{"formula": "MnNi3Zr2", "sg": "P63/mmc", "xc": "r²SCAN", "density of states at the Fermi level [per eV per atom]": 0.89}